Simulation summary

Sc2SnS4 (Cmcm) by r2SCAN => shear modulus 33 GPa, Young's modulus 85 GPa
Zr5Ge3O16 (P-4, No. 81) by PBEsol => shear modulus 71 GPa, Young's modulus 193 GPa
TiW4 (I4/mmm) by r2SCAN => shear modulus 114 GPa, Young's modulus 299 GPa
SrB2O3F2 (P31m) by r2SCAN => shear modulus 70 GPa, Young's modulus 169 GPa
tetragonal rutile VO2 by r2SCAN => shear modulus 121 GPa, Young's modulus 312 GPa
MgAu2HfO4 (Pbcn) by r2SCAN => shear modulus 42 GPa, Young's modulus 114 GPa
UTaO5 (C2/c) by r2SCAN+U => shear modulus 92 GPa, Young's modulus 240 GPa
Lu2O2Se (P63/mmc, No. 194) by r2SCAN+rVV10 => shear modulus 72 GPa, Young's modulus 183 GPa
TaAlSi38C40 (Pmm2, No. 25) by r2SCAN+rVV10 => shear modulus 189 GPa, Young's modulus 444 GPa
Mg5Ag9 (Pmma, No. 51) by r2SCAN => shear modulus 17 GPa, Young's modulus 47 GPa
LiCa2Os3 (P63/mmc, No. 194) by LDA => shear modulus 58 GPa, Young's modulus 152 GPa
CaYSiBO6 (Cm, No. 8) by r2SCAN => shear modulus 69 GPa, Young's modulus 173 GPa